Calculated properties

cubic Al [#225], decohesion at a (111) layer of cobalt atoms substituting for aluminum, 3.63 Co per nm² or 1 per 4 primitive cells of the plane, neutral cell, cut between atomic planes 2.30 Å apart by r²SCAN (remark: not checked against measurements) => change in unrelaxed cleavage energy per Co atom with respect to the pristine crystal 0.45 eV, maximum traction under rigid separation 15.9 GPa, relative change in peak traction with respect to the pure crystal 16.8 %